In2Al2NSb3 [Pmm2] by DFT-PBEsol => polycrystalline shear wave velocity 1.890 km s⁻¹, θD from the mean sound velocity 215.3 K
RhCo5 [P4/mmm] by DFT-PBEsol => polycrystalline shear wave velocity 3.363 km s⁻¹, θD from the mean sound velocity 501.7 K
Mg2AsN3 [Cmc21] by DFT-PBEsol => polycrystalline shear wave velocity 4.298 km s⁻¹, θD from the mean sound velocity 621.6 K
Zn3AsBr3 [Pm] by DFT-PBEsol => polycrystalline shear wave velocity 1.651 km s⁻¹, θD from the mean sound velocity 182.8 K
YGa3O6 [R3] by DFT-PBEsol => polycrystalline shear wave velocity 3.390 km s⁻¹, θD from the mean sound velocity 513.6 K
Zn3CdHg2Se4Te2 [Cm] by MACE-MPA-0 (machine-learned potential) => polycrystalline shear wave velocity 1.622 km s⁻¹, θD from the mean sound velocity 176.1 K
Sr2AgMg [Amm2] by DFT-HSE06 => polycrystalline shear wave velocity 1.662 km s⁻¹, θD from the mean sound velocity 166.8 K
PbLaO2F [P21/m] by DFT-PBEsol => polycrystalline shear wave velocity 1.747 km s⁻¹, θD from the mean sound velocity 215.7 K
Zn6STe5 [C222] by DFT-PBEsol => polycrystalline shear wave velocity 2.128 km s⁻¹, θD from the mean sound velocity 237.9 K
ordered LiZn0.5Cd0.5InSe3 [P1] by PET-OMAD-S (machine-learned potential) => polycrystalline shear wave velocity 1.762 km s⁻¹, θD from the mean sound velocity 199.7 K
Pd3AlGa2O6 [C2/m] by MACE-MPA-0 (machine-learned potential) => polycrystalline shear wave velocity 2.350 km s⁻¹, θD from the mean sound velocity 346.5 K
MoWS6 [C2/m] by HISS => polycrystalline shear wave velocity 3.386 km s⁻¹, θD from the mean sound velocity 420.1 K
Al7As2Sb5 [R3m] by DFT-PBEsol => polycrystalline shear wave velocity 2.744 km s⁻¹, θD from the mean sound velocity 301.9 K
Ag4Hg2Si2Te5Se3 [P1] by MACE-MPA-0 (machine-learned potential) => polycrystalline shear wave velocity 1.364 km s⁻¹, θD from the mean sound velocity 146.4 K
ordered Ba0.5Ca0.5SnTe2 [P2/m] by DFT-PBEsol => polycrystalline shear wave velocity 1.974 km s⁻¹, θD from the mean sound velocity 201.6 K
TiNbGaAl [Pmmm] by DFT-PBEsol => polycrystalline shear wave velocity 3.225 km s⁻¹, θD from the mean sound velocity 428.4 K
In3Al2P4Sb [Imm2] by DFT-PBEsol => polycrystalline shear wave velocity 2.767 km s⁻¹, θD from the mean sound velocity 314.8 K, hole conductivity effective mass (directional harmonic mean) 0.334 m_e
Ca2PtGaO6 [R-3] by DFT-PBEsol => polycrystalline shear wave velocity 2.513 km s⁻¹, θD from the mean sound velocity 377.8 K
ordered CaSn0.5Ge0.5Te2 [P2/m] by DFT-PBEsol => polycrystalline shear wave velocity 2.231 km s⁻¹, θD from the mean sound velocity 236.8 K
GaAlNP [Cc] by DFT-PBEsol => polycrystalline shear wave velocity 4.200 km s⁻¹, θD from the mean sound velocity 565.3 K
Au3NbSe2STe [Cm] by PET-OMat-S+D3(BJ) (machine-learned potential) => polycrystalline shear wave velocity 1.423 km s⁻¹, θD from the mean sound velocity 157.5 K
Sr6Ag3AlSn2 [C2] by MACE-MPA-0 (machine-learned potential) => polycrystalline shear wave velocity 1.552 km s⁻¹, θD from the mean sound velocity 159.5 K
Cu2Si [Immm] by vdW-DF2 (remark: doubtful: it relaxed to a cell whose proportions differ from the given one's by over 8%) => polycrystalline shear wave velocity 1.573 km s⁻¹, θD from the mean sound velocity 220.5 K
YLu2Cd3 [P-3m1] by PET-OMat-S (machine-learned potential) => polycrystalline shear wave velocity 1.849 km s⁻¹, θD from the mean sound velocity 209.1 K
Cd3Hg3Se2Te2S2 [Cm] by PET-OMAD-S (machine-learned potential) => polycrystalline shear wave velocity 1.423 km s⁻¹, θD from the mean sound velocity 155.4 K
Sn3Hg2PbS6 [P-31m] by DFT-PBEsol => polycrystalline shear wave velocity 1.585 km s⁻¹, θD from the mean sound velocity 185.5 K
AuCu [Pmmn] by DFT-r2SCAN => polycrystalline shear wave velocity 1.397 km s⁻¹, θD from the mean sound velocity 192.5 K
ordered Mg0.25Cd0.25Zn0.5Se0.75S0.25 [Cm] by CAM-B3LYP => polycrystalline shear wave velocity 2.386 km s⁻¹, θD from the mean sound velocity 273.9 K
Mo2RhPt [Pmmm] by DFT-PBEsol => polycrystalline shear wave velocity 3.433 km s⁻¹, θD from the mean sound velocity 465.4 K
CaCdF4 [P4/mmm] by DFT-r2SCAN => polycrystalline shear wave velocity 2.877 km s⁻¹, θD from the mean sound velocity 404.9 K
KSiH3 [P21/m] by DFT-r2SCAN => polycrystalline shear wave velocity 2.501 km s⁻¹, θD from the mean sound velocity 326.7 K
Mg2ZrO4 [Pbam] by DFT-PBEsol => polycrystalline shear wave velocity 4.277 km s⁻¹, θD from the mean sound velocity 629.3 K